First-principles data

Within DFT (PBE), Sb substituting for Sn in Co3InSnS2 [R-3m] (1 in 4) (remark: doubtful: it includes the strain energy of another functional's geometry) is found to have a substitution energy E_sub of 0.43 eV.
NbWS4 (niobium tungsten sulfide) [No. 8] was studied in r2SCAN+rVV10+SOC, where its D(E) averaged from about 0.2 eV below to about 0.2 eV above EF equals 0.413 states/eV per atom.
Within DFT (PBEsol), lutetium niobate (LuNbO4) [No. 13] is found to have a heat of formation of -3.24 eV atom⁻¹.
The (110) surface of TaOs2Al [Fm-3m] (4.4 Å film) was studied in DFT (PBEsol), where its γ_surf equals 2.92 J/m2.
A freestanding sheet of Hf2Sn2S3Se5 [No. 8] (2 layers) was studied in r2SCAN+D3(BJ), where its CBM effective mass equals 0.63 m₀.
Within DFT (PBEsol), the (11-20) surface plane of WMo6 intermetallic [No. 148] (17.6 Å film) is found to have a work function φ of 4.32 eV.
Sc3InGa2N6 (scandium indium gallium nitride) [No. 5] was studied in DFT (PBE), where its average volume per atom equals 11.3 Å^3/atom.
The (010) surface of FeNiB2 [P21/m] (4.5 Å film) was studied in DFT (PBE) (remark: doubtful), where its D(E) averaged from about 0.2 eV below to about 0.2 eV above EF equals 0.655 states/eV per atom.
A (010)-oriented film of cobalt ditelluride (CoTe2) (about 9 Å thick, with Se for the outermost Te) was studied in DFT (r2SCAN), where its work function φ equals 5.13 eV.
The (100) surface plane of silicon dioxide (SiO2) [No. 141] (7.1 Å film) was studied in PBE0@PBE, where its computed electronic band gap equals 6.98 eV. Measurements on bulk SiO2 (quartz, P3121) find a band gap of 9.0 eV (approximate).
ThNiIn intermetallic [No. 189] was studied in DFT (r2SCAN), where its D(E) averaged from about 0.2 eV below to about 0.2 eV above EF equals 0.508 states/eV per atom.
A freestanding sheet of Hf2ZrSe4STe was studied in DFT (LDA), where its ionisation energy equals 5.32 eV.
Substitutional Fe on the Ga site (site 6 of 8) in ordered GaSe0.75S0.25 [No. 156] (1 in 24) was studied in PBE+D3(BJ), where its substitution energy E_sub equals 1.61 eV.
Within DFT (PBEsol), barium hexaboride (BaB6) [No. 166] (under +3% of biaxial strain in the (111) plane) is found to have a unit cell dimension a of 6.186 angstrom and a c lattice constant of 7.239 angstrom.
Within DFT (PBE), ZnCd3S3Se [No. 38] is found to have a mass per unit volume of 4.730 g cm⁻³, a nearest-neighbor distance averaged over all atoms of 2.477 angstrom, a unit cell dimension a of 4.156 angstrom, a lattice constant b of 8.286 angstrom, a c lattice constant of 11.78 angstrom and an average distance from Zn to its 4 nearest neighbors of 2.446 angstrom.
Within DFT (LDA), Ag2As2S3TeSe2 [No. 8] (remark: doubtful: the cell and its end members may not have kept one structure) is found to have a mixing enthalpy with respect to Cm Ag2As2S3Te3 and Cm Ag2As2S3Se3 of -0.463 meV per atom.